According to MACE-MPA-0 (machine-learned potential), GeS (Fm-3m) (remark: doubtful: it includes the strain energy of another functional's geometry) has a formation energy from the elements of -0.20 eV/atom. Measurements on GeS (Pnma) find a formation enthalpy of -69 kJ/mol (298 K).
At the PET-OMat-S (machine-learned potential) level, Hf4BNS2 (P-3m1) shows a formation energy from the elements of -1.38 eV/atom.
At the DFT (r2SCAN) level, GaInP2 (P3m1) (remark: doubtful: it includes the strain energy of another functional's geometry) shows a formation energy from the elements of -0.40 eV/atom.
According to vdW-DF-C09, CoFe4 (I4/mmm) (remark: doubtful: it includes the strain energy of another functional's geometry) has a formation energy from the elements of -0.01 eV/atom.
At the r2SCAN+rVV10 level, PbScSbBr2 (P-6m2) shows a formation energy from the elements of -0.58 eV/atom.
According to DFT (PBEsol), AgLi4I5 (I4/mmm) (remark: doubtful: it includes the strain energy of another functional's geometry) has a formation energy from the elements of -1.16 eV/atom.
At the DFT (r2SCAN) level, Cd3F2Br4 (I4/mmm) shows a formation energy from the elements of -1.45 eV/atom.
According to PBE+D3(BJ), BiGaTe4 (P2/m) has a formation energy from the elements of -0.02 eV/atom.